[HISS] Ni2VPO7 (Cm): theoretical widest gap near the Fermi level = 4.558 eV, theoretical gap between filled and empty levels = 4.558 eV, largest spin moment on one atom = 1.787 μB